Computed values

compound & space group & theory & result \\
\hline
V$_{5}$Ru$_{6}$As & Immm, No. 71 & r2SCAN & plasma frequency 1.83 eV; RMS Fermi velocity 1.65 ×10⁵ m/s; ρ$_{0}$ × λ 26.1 ×10⁻¹⁶ Ω m²; minimum plasma energy ħω_p 1.46 eV; maximum Drude plasma frequency 2.07 eV; ρλ product along the best axis 21.9 ×10⁻¹⁶ Ω m² \\
Rb$_{4}$SrCd$_{3}$F$_{12}$ & Im$\bar{3}$m, No. 229 & r2SCAN + SOC & bandgap (r2SCAN, SOC included) 4.50 eV \\
Y$_{2}$ZrN$_{3}$ & I4/mmm, No. 139 & r2SCAN & real part of the dielectric constant at a wavelength of 633 nm 0.29; imaginary part of the relative permittivity at 633 nm 0.68 \\
Zr5Bi3P & P63/mcm & r2SCAN & avg. Bader vol. (Zr) 17.0 Å3; avg. Bader vol. (Bi) 31.5 Å3; avg. Bader vol. (P) 21.2 Å3 \\